| crystal | space group | system | theory | result |
|---|---|---|---|---|
| gahnite (zinc aluminate) | - | Co_Zn defect, 1 out of 4 | CAM-B3LYP | theoretical widest gap in the density of states around EF 8.565 eV; theoretical HOMO-LUMO gap 8.565 eV; total magnetization of the cell 3 μ_B; maximum local spin moment 2.682 μ_B |
| RhPd3 | I4/mmm | (100) surface, 7.7 Å film | HSE | theoretical energy band gap 0.00 eV |
| PuNi5 | P6/mmm | - | r²SCAN | density of electronic states g(E) within roughly 0.4 eV on either side of the Fermi level 1.287 states/eV per atom; spin polarisation near the Fermi level 6.85 %; maximum local spin moment 4.482 μ_B |
| AgCRuY2 | P4/mmm | - | SOGGA11 | density of electronic states g(E) within roughly 0.4 eV on either side of the Fermi level 0.458 states/eV per atom |
| (10-10)-oriented Co2Ga3Ti3 surface | P-62m | film 11.4 angstroms in thickness | r2SCAN+rVV10 | density of electronic states g(E) within roughly 0.2 eV on either side of the Fermi level 0.686 states/eV per atom |
| (001)-oriented Cu4Pd4Pt surface | I4/mmm | film 3.7 angstroms in thickness | PET-OMAD-S (machine-learned potential) | surface energy γ 1.81 J m-2 |
| Cd3ZnS3Se | Cm | - | HSE | volume 24.9 A^3/atom |
| cubic gallium nitride | - | Ir_Ga defect, 1 out of 16 | r²SCAN | total magnetization of the cell 2 μ_B |
| La3STe2 | P-3m1 | - | SevenNet-0 (machine-learned potential) | lowest q = 0 optical phonon frequency ν_opt (minus sign if imaginary) 55.68 1/cm |
| DyAgTe2 | P-421m | (100) surface, 3.5 Å film | r²SCAN | electron affinity χ 5.24 eV |
| (100)-oriented LaSeSn surface | I4/mmm | film 6.3 angstroms in thickness | r²SCAN | work function 3.92 eV |
| CaGe2MgNi | I-4m2 | Sr_Ca defect, 1 out of 5 | HSE | substitutional energy 0.12 eV |